* the gas-phase dissociative electron attachment e⁻ + WO2(NMe2) → WO(NMe2)⁻ + O: r2SCAN-D4//ωB97X-D3(BJ) (remark: not checked against measurements; a ground state's spin is unsure) minimum energy thermochemically required for the reaction at 0 K 6.85 eV
* InGaZnO₄ in the amorphous state, O atom (bonded to 2 In, 1 Ga and 1 Zn; 3.10 Å from the defect) at interstitial H (charge -1; as H on metal; nearest metals In at 1.8 Å, In at 2.0 Å, Ga at 3.0 Å, Ga at 3.0 Å and In at 3.1 Å): r2SCAN (remark: such values missed their lab check; a learned potential made the glass; usually not the lowest form at this charge; includes a lasting rearrangement of the glass) ¹⁷O C_Q -2.26 MHz, η_Q 0.62
* CH₃N(CH₂)CH₂CN(CH₃)CH₃* → CH₃N(CH)CH₂CN(CH₃)CH₃* + H* on Ni(111): optB88-vdW//rev-vdW-DF2 (remark: the same calculation in rev-vdW-DF2 missed its lab check) barrier height from the adsorbed reactant to the transition state 0.74 eV
* O-site F in amorphous Ga-Zn mixed oxide ([Ga]:[Zn] = 1:1), oxygen position formerly bound to one gallium (1.79 Å) and two zinc atoms (1.90, 1.95 Å): HSE06 (remark: a learned potential made the glass; not checked against measurements; one site in one model; includes a lasting rearrangement of the glass) (+/-) defect level below the bottom of the conduction band -0.34 eV
* Cl substituting for Cu at the metastable form of the coincidence interface of Al-terminated θ-CuAl2(001) with N-terminated WC-type TaN(0001), 1 solute per 1.08 nm², 3:15 surface unit cell match, twist angle 15°, TaN strain 0.1% and -3.7%: PBEsol (remark: the same calculation in r2SCAN missed its lab check; an idealized interface, with no sites tried inside the TaN; the clean interface may be only metastable; a lower structure may exist; the fracture surfaces are metastable; a lower, rearranged form isn't counted; the conductor would break within itself first) Rice-Wang change in work of separation per solute atom, solute on the CuAl₂ fracture surface (negative if embrittling) -1.17 eV
* gaseous HCOCl, name: formyl chloride: ωB97M-V//ωB97X-D3(BJ) Cl(3p) character of the attached electron's orbital after anion fragmentation 44 %, C(2p) character of the attached electron's orbital after anion fragmentation 30 %, O(2p) character of the attached electron's orbital after anion fragmentation 17 %, proportion of the fragmented anion's extra-electron orbital not accounted for by shells occupied in the isolated atoms 4 %, root-mean-square radius of the orbital occupied by the excess electron in the dissociated anion 2.2 Å
* reaction Ti(CH3CH(CH3)O)2* → Ti(CH3CH(CH3)O)* + CH3CH(CH3)O* on Si-terminated C49-TiSi2(021) (axes a < c < b): harmonic transition-state theory on optB88-vdW//rev-vdW-DF2 (remark: the same calculation in rev-vdW-DF2 missed its lab check on barriers; the surface itself rearranges) log10(k_f/s⁻¹) at 200 °C 7.1, log10(k_f/s⁻¹) at 300 °C 8.2, log10(k_f/s⁻¹) at 400 °C 9.0
* wurtzite AlN with 8.33% Ca and 8.33% Ge on the cation sublattice, 0 GPa, Al₄₀Ca₄Ge₄N₄₈ quasirandom supercell, single configuration: r2SCAN longitudinal bulk acoustic wave velocity along the c axis, open circuit 10.07 km s⁻¹
* gaseous SeI3, name: selenium triiodide: ωB97X-D3(BJ) mode 1 harmonic frequency (6 modes sorted low to high) 41 1/cm, mode 2 harmonic frequency (6 modes sorted low to high) 59 1/cm, mode 3 harmonic frequency (6 modes sorted low to high) 77 1/cm, mode 4 harmonic frequency (6 modes sorted low to high) 106 1/cm, mode 5 harmonic frequency (6 modes sorted low to high) 168 1/cm, mode 6 harmonic frequency (6 modes sorted low to high) 277 1/cm
* hydroxylated α-cristobalite SiO₂(101) (single silanols, 4.9 OH/nm²), C atom (in C12H16HfN; bonded to 3 H and C; one of 2 alike) of the adsorbed product of the step O-Hf(MeCp)2(OMe)* + NH3 → O-Hf(MeCp)2(NH2)* + MeOH (earlier: Hf(MeCp)2Me(OMe) binds at O-H and loses Me as CH4), surface coverage 0.61 nm⁻²: HSE06 ΔSCF on r2SCAN+rVV10 geometries (remark: its lab check passed, but had no case like this; the product may have lower forms) C 1s XPS peak position on a binding-energy scale zeroed at the adsorbate-free surface's vacuum level and calibrated with one measured line 290.83 eV
* amorphous Ta₂O₅ with 4.7×10¹⁴ OH/cm², reaction O-H* + MoCl5 → O-MoCl4* + HCl at a full inhibitor layer of butanethiol (bound by BuSH + OH* → C4H9S* + H2O; 3.1 per nm²), 1.27 nm² supercell, gas pressure 10 Pa: transition-state theory on r2SCAN+rVV10 (remark: not checked against measurements; from a constrained structure, not a true saddle; one patch of a glass that a learned potential made; other bonds change too; the reference layer relaxed to a lower form; the slab has a lower form; with estimated vibrations) log10 of net reaction events per site per second at 250 °C, disregarding competing reactions 3.6, log10 of net reaction events per site per second at 400 °C, disregarding competing reactions 2.9, log10 of net reaction events per site per second at 550 °C, disregarding competing reactions 2.4
* Si–Ge bond scission in aqueous Si(GeH₃)(OH)₂-GeH₃, a molecular model of SiGe, by H2O with the aid of HF, 3 added explicit waters, c(etchant) = 1 mol/L, associative path instead of the lowest path located: ωB97M-V/SMD//B3LYP-D4 (remark: this method missed its lab check; ωB97M-V's barriers for Ge and SiGe are far above those from measured etch rates) ΔG‡ at 25 °C (maximum rise in G from the reactants or any prior minimum) 88.7 kJ mol⁻¹
* amorphous In-Ga-Zn-O (In:Ga:Zn = 4:2:3), In atom (bonded to 5 O and 1 H; to 6 O without the defect; 1.94 Å from the defect) at an O vacancy holding one H (charge -1; as H on metal; the missing O was bonded to 2 In and 1 Ga; nearest metals Ga at 1.7 Å, In at 2.1 Å, Zn at 2.7 Å, In at 3.4 Å and Zn at 3.5 Å): r2SCAN (remark: not checked against measurements; a learned potential made the glass; it may ionize in a larger cell; metals trap two of the electrons, and in HSE06 such forms are almost never as stable as charge +1; includes a lasting rearrangement of the glass; without the cell's charged background, about 0.2 eV higher per unit of positive charge; with the core hole its sign may differ) initial-state In 1s binding energy relative to the average for indium in the defect-free film 0.53 eV, initial-state contribution to the In 1s binding energy shift, referenced to the same atom with no defect present 0.52 eV
* boron carbide in Cm, No. 8, W at an interstitial site (Wᵢ): r2SCAN with HSE06 band edges (remark: a lower state may be missing; spin-orbit coupling matters here, and is left out; less sure for a partly filled d or f shell; the host's gap may be too narrow) (0/-) defect level above the top of the valence band 2.72 eV, (0/-) defect level below the bottom of the conduction band 1.08 eV, (-/2-) defect level above the top of the valence band 3.18 eV, (-/2-) defect level below the bottom of the conduction band 0.62 eV
* amorphous HfO₂ with 6.7×10¹⁴ OH/cm², reaction O-H* + Hf(NEtMe)4 → O-Hf(NEtMe)3* + HNEtMe (Hf(NEtMe)4 = tetrakis(ethylmethylamido)hafnium) at a full inhibitor layer of aniline (bound by aniline + OH* → C6H6N* + H2O; 4.2 per nm²), less one molecule per cell,, 1.19 nm² of surface per supercell: HSE06-D3(BJ)//r2SCAN+rVV10 (remark: not checked against measurements; a surface atom is drawn up, over an unknown barrier; one patch of a glass that a learned potential made) reaction energy from the separated reactants to the adsorbed products -0.35 eV, ΔE_r for non-interacting reactants going to non-interacting products 0.56 eV
* step in which adsorbed CH₂C(CH₂)O and adsorbed O react to give adsorbed CH₂C(CH)O and adsorbed OH on Cu(111): RPBE//rev-vdW-DF2 barrier height from the separately adsorbed reactants 1.29 eV